Computed values

At the hybrid DFT (HSE06) level, CsLiRe2O8 [P-3m1] shows a theoretical electronic band gap of 5.82 eV.
At the hybrid DFT (HSE06) level, Cs₂MnFe(CN)₆ (cesium manganese(II) hexacyanoferrate(II)) [Fm3̄m, no. 225] shows a theoretical electronic band gap of 4.85 eV.
At the hybrid DFT (HSE06) level, KPdPu2S4 [Cmcm] shows a theoretical electronic band gap of 0.00 eV.
According to DFT (r2SCAN), FePd₆Te [P4/mmm, no. 123] has a theoretical electronic band gap of 0.00 eV.
According to hybrid DFT (HSE06), RhAsS₄ [C2/m, no. 12] has a theoretical electronic band gap of 1.42 eV.
At the hybrid DFT (HSE06) level, NaTl2NpCl6 [C2/m] shows a theoretical electronic band gap of 3.02 eV.
At the hybrid DFT (HSE06) level, LaPd₂Au₃ [P6/mmm, no. 191] shows a theoretical electronic band gap of 0.00 eV.
According to hybrid DFT (HSE06), AgPd₂O₃ [P3̄m1, no. 164] has a theoretical electronic band gap of 1.06 eV.